DFT results

Zr$_{7}$C$_{2}$N$_{5}$ (P$\bar{1}$), V$_\text{Zr}^{0}$ (next to 3 C and 3 N), 28-atom cell; r²SCAN+SOC; density of states within about 0.4 eV of the Fermi energy 0.218 states/eV per atom
Zn$_{4}$La (Cmcm); PBEsol+D3; density of states within about 0.4 eV of the Fermi energy 0.615 states/eV per atom
Ni$_{2}$RhIr (1 0 0) (I$\bar{4}$m2), 7.2 Å film; DFT (r2SCAN); density of states within about 0.2 eV of the Fermi energy 1.538 states/eV per atom
Zn$_{2}$La$_{3}$Sr (1 0 1) (P4/mmm), 10.9 Å film; HSEsol; calculated energy gap 0.00 eV
IrThSi$_{3}$ (I4mm), under -2% of biaxial strain in the (001) plane (on the ordered crystal's own axes); PBEsol+SOC; density of states within about 0.4 eV of the Fermi energy 0.388 states/eV per atom
La3Au3AlGa5 (Cm); DFT (r2SCAN); enthalpy of formation -0.72 eV per atom
Ni$_{2}$Co (0001) (P$\bar{3}$m1), 6.0 Å film; PET-OMat-S (machine-learned potential); surface formation energy 1.91 J/m²
AuNiBaP (1 0 0) (P4/nmm), 5.8 Å film; hybrid DFT (HSE06); calculated energy gap 0.00 eV